Calculated properties

With r2SCAN+rVV10, we obtain for a surface Zn atom (bonded to 3 O, and to O of the adsorbate; 1.4 Å below the adsorbate-free surface's top heavy atom) beside the adsorbed product of the step OH* + CF3COOH → O2CCF3* + H2O on hydroxylated w-ZnO(0001) with a bridging OH coverage of 5.6 nm⁻² (coverage 0.92 per nm²) (remark: the slab has an unscreened polarization field; the product may have lower forms) a Zn-O bond length (min) of 1.93 angstrom, a longest Zn-O bond distance of 1.94 angstrom and an interatomic distance of the Zn-O bond (substrate to adsorbate) of 2.04 angstrom.

Calculations on a surface Zn atom (bonded to 3 O, and to N of the adsorbate; 1.6 Å below the adsorbate-free surface's top heavy atom) beside reacted trisilylamine (split into H8NSi3 (on O and Zn) and H (on Ga)) on clean amorphous InGaZnO₄ surface (coverage 0.86 per nm²) with r2SCAN+rVV10 (remark: one small patch, and a learned potential made the glass; other products may be lower) yield a Zn-O bond length (min) of 1.91 angstrom, a longest Zn-O bond distance of 2.02 angstrom and an interatomic distance of the Zn-N bond (substrate to adsorbate) of 2.17 angstrom.